| Compound | Space group | System | measured | Functional | Remark | Result |
|---|---|---|---|---|---|---|
| WPt2Cu | P4/mmm, #123 | - | - | SOGGA | - | electronic density of states near the Fermi level (within about 0.2 eV) 0.445 states/eV per atom; average vF 5.813 10⁵ m/s |
| Sc2FeCo3 | P63/mmc, #194 | - | - | PBEsol | - | cell volume per atom 13.2 Å³/atom |
| H3OBr | R3m | sheet, 2 layers | - | HSEsol | doubtful | CBM depth below vacuum 2.74 eV |
| Ta3TiC4 (1 0 0) | I4/mmm, #139 | 8.8 Å thick | - | PBEsol | - | surface energy per unit area 1.79 J/m² |
| SrAuAs | P-6m2 | (11-20) surface, 8.9 Å film | - | optPBE-vdW | - | IP 3.87 eV |
| KSnH (0 1 0) | P21/m, #11 | 6.9 Å thick | - | sX-LDA | doubtful: it includes the strain energy of another functional's geometry | surface energy per unit area 0.32 J/m² |
| TiNbV (1 1 0) | P4/nmm, #129 | 4.5 Å thick | - | r2SCAN | - | electronic density of states near the Fermi level (within about 0.2 eV) 1.570 states/eV per atom |
| IrRh5Pt2Al8 | Fmmm, #69 | - | - | HSE06 | - | electronic density of states near the Fermi level (within about 0.4 eV) 0.207 states/eV per atom; mixing enthalpy with respect to Pmmm Rh3PtAl4 and Pmmm Ir3PtAl4 -2.745 meV atom⁻¹ |
| ZrSiO4 | I41/amd, #141 | Si-site B (BSi), sublattice concentration 1/8 | undoped ZrSiO4 (body-centred tetragonal, I41/amd): band gap 6.5 eV (approximate) | DD-r2SCANH | - | computed widest band gap in the vicinity of the Fermi level 5.251 eV; computed occupied-unoccupied gap 2.031 eV; total spin moment ms of the cell 1 μ_B; maximum atom-resolved spin moment 0.211 μ_B |
| NbNi6In | P4/mmm, #123 | - | - | MACE-MPA-0 (machine-learned potential) | - | cell volume per atom 12.7 Å³/atom |
| Y3Ni6Al2 | Im-3m, #229 | Al-site Zn (ZnAl), sublattice concentration 1/8 | - | r2SCAN | - | substitutional energy 0.57 eV |
| TiNb10 | C2/m | - | - | HISS | - | computed energy gap 0.00 eV |
| ZnInAlTe4 | I-4 | Pb substituting for Al, 1 in 5 | - | HSE06 | - | unit cell dimension a 6.205 Å; unit-cell edge length c 12.18 Å; average distance from the impurity site to the 4 nearest atoms 2.988 Å; ΔV/V (per-atom volumes) 1.658 % |
| BeHgS2 | Pmn21, #31 | - | - | HSE06 | - | computed lowest direct band-gap energy E_dir 2.093 eV |
| Ba3ScTi2O9 | P-3m1 | - | - | PBEsol | - | polycrystalline transverse sound velocity 3.933 km s⁻¹; Debye temperature from elastic constants 551.8 K |
| VCoSi | R-3m | - | - | HISS | - | effective mass of electrons 3.75 mₑ |
| Cu2Al3 | P-3m1, #164 | Al-site Re (ReAl) (6-fold site), sublattice concentration 1/18 | - | r2SCAN+SOC | - | electronic density of states near the Fermi level (within about 0.4 eV) 0.308 states/eV per atom |
| TaBSe | R-3m, #166 | sheet, 2 monolayers | - | rVV10 | - | electronic density of states near the Fermi level (within about 0.2 eV) 0.222 states/eV per atom |
| CaAg6Al6 | C2/m, #12 | neutral Ag vacancy (VAg) (site 2 of 3), 26-atom host supercell | - | HSE06 | - | electronic density of states near the Fermi level (within about 0.4 eV) 0.249 states/eV per atom |
| BaPt4Si4 (1 0 0) | I4/m, #87 | 16.9 Å thick | - | optPBE-vdW | - | computed energy gap 0.00 eV |
| YSc4InN6 | Pm, #6 | neutral Sc vacancy (VSc) (site 4 of 4), 24-atom host supercell | - | LDA | doubtful | total spin moment ms of the cell 0.342 μ_B; maximum atom-resolved spin moment 0.164 μ_B |
| Ga8SeS7 | Cm | - | - | r2SCAN+D3(BJ) | doubtful | effective mass of electrons 0.54 mₑ |
| BaCu2Te2 | Pnma | (010) surface, 6.6 Å film | - | BEEF-vdW | - | IP 4.07 eV |
| Rb2VF2Br4 (1 0 1) | I4/mmm, #139 | 11.6 Å thick | - | HSE06 | - | maximum atom-resolved spin moment 0.759 μ_B |